Computed values

compound	theory	E_bind [meV/Å²]	interlayer separation [angstrom]	interface dipole Δ [eV]
MoSeTe/MoSi₂N₄ van der Waals heterostructure	r²SCAN+rVV10	19.0	3.63	0.128